Calculated properties

NH2/H-terminated Si(100)-(2×1) (one of each per dimer, all NH2 on the same side of the dimer row), band of the Si-N stretch of NH2 bonded to Si (2 modes per cell) at the reacting site after the step N-H* + SiMe3(NMe2) → N-SiMe3* + HNMe2, 1.2 nm² per periodic cell; r2SCAN+rVV10 (remark: the product may have lower forms); average length of the stretching bonds: 1.751 Å; interatomic force constant along the bond axis, from the Cartesian Hessian: 18.9 eV/Å²
α-cristobalite SiO2(101) with a single-silanol density of 4.9 nm⁻², band of the Si-O stretch of O bonded to Ru and Si (one mode per cell) at the reacting site after the step O-H* + RuCp2 → O-Ru(C5H5)* + CpH, 1.6 nm² per periodic cell; DFT (PBEsol) (remark: the product may have lower forms); average length of the stretching bonds: 1.605 Å
hydroxylated monoclinic HfO2(-111) slab carrying 2.3 bridging and 2.3 terminal OH groups per square nanometer, band of the C-H stretch of CH3 bonded to C (mixed with the C-H stretch of CH2 bonded to C and Ga; one mode per cell) at the reacting site after the step O-H* + GaEt3 → O-GaEt2* + C2H6, 1.3 nm² per periodic cell; DFT (PBEsol) (remark: the product may have lower forms); average length of the stretching bonds: 1.106 Å
amorphous InGaZnO4 with 6.9 OH per nm², band of the O-H stretch of hydrogen-bonded OH bonded to Ga and In (one mode per cell) at the reacting site before the step O-SiH3* + H2O → O-SiH2(OH)* + H2 (earlier: SiH3(NiPr2) binds at O-H and loses NiPr2 as HNiPr2), 1.2 nm² cell; rev-vdW-DF2 (remark: one small patch, and a learned potential made the glass); average length of the stretching bonds: 0.996 Å
β-Si3N4(0001) functionalized with NH2 at 6.0/nm² and NH at 6.0/nm², band of the antisymmetric N-H stretch of weakly hydrogen-bonded NH2 bonded to Hf and Si (the higher in wavenumber of 2 such; one mode per cell) at the reacting site after the step N-HfCl2(NH2)* + NH3 → N-HfCl(NH2)2* + HCl (earlier: HfCl4 binds at N-H and loses Cl as HCl, then NH3 replaces the grafted group's Cl with NH2, releasing HCl), 1.5 nm² per periodic cell; r2SCAN+rVV10 (remark: the product may have lower forms); average length of the stretching bonds: 1.011 Å; interatomic force constant along the bond axis, from the Cartesian Hessian: 41.9 eV/Å²; length of the H···N hydrogen bond: 2.42 Å
uncovered (0001) face of ruthenium, band of the antisymmetric C-H stretch of CH3 bonded to O (2 modes per cell) at the reacting site before the step OMe* → O* + CH3* (earlier: OMe is adsorbed alone), 1.0 nm² per periodic cell; rev-vdW-DF2; average length of the stretching bonds: 1.102 Å
uncovered (111) face of iridium, band of the antisymmetric Mo-F stretch of F bonded to Mo (the higher in wavenumber of 2 such; one mode per cell) at the reacting site after the step MoF6 → MoF5* + F*, 1.0 nm² per periodic cell; r2SCAN+rVV10 (remark: the product may have lower forms); average length of the stretching bonds: 1.839 Å; interatomic force constant along the bond axis, from the Cartesian Hessian: 24.9 eV/Å²
(0001)-oriented α-Al2O3 with a hydroxylated surface (15.3 bridging OH sites/nm²), band of the symmetric Ru-C stretch of C bonded to O and Ru (mixed with the symmetric Ru-C stretch of C bonded to three C and Ru; skeletal bend at C bonded to three C and Ru; one mode per cell) at the reacting site after the step Ru(dmbd)(CO)3 → Ru(dmbd)(CO)2* + CO (dmbd = 2,3-dimethylbutadiene), 1.4 nm² per periodic cell; r2SCAN+rVV10 (remark: the product may have lower forms); average length of the stretching bonds: 1.876 Å; interatomic force constant along the bond axis, from the Cartesian Hessian: 11.3 eV/Å²; contrib. of named motion to band: 37 %